Computed values

With PBEsol, we obtain for YInAlN3 (#156) a CBM effective mass of 0.43 m₀.
With PBE, we obtain for La5AlO9 (#156) a CBM effective mass of 0.89 m₀.
With PBE, we obtain for Si2GeO6 (C2) a CBM effective mass of 0.55 m₀.
With PBE, we obtain for Pb2HfTiO6 (#99) (remark: doubtful) a CBM effective mass of 1.03 m₀.
Calculations on CaPbHf2O6 (#123) with SCAN yield a CBM effective mass of 0.70 m₀.
Calculations on Cu2GaAlO4 (#164) (-1% equibiaxial strain in (0001)) with PBEsol yield a CBM effective mass of 0.54 m₀.
With PW91, we obtain for InCrO3 (#33) (+1.6% equibiaxial strain in (100)) (remark: doubtful: the result may have an error that comes from the set-up or the analysis) a CBM effective mass of 0.35 m₀.
With PBEsol, we obtain for Si5Ge3 (P-43m) (-1% biaxial strain in the (110) plane) (remark: doubtful: the gap is so narrow that the bands may be inverted) a CBM effective mass of 0.32 m₀.